monoclinic GaIn₃N₇Sc₃ (Cm)
functional: DFT-PBE
calculated largest eigenvalue gap in the neighborhood of the Fermi level: 0.626 eV
calculated electronic gap between occupied and empty levels: 0.626 eV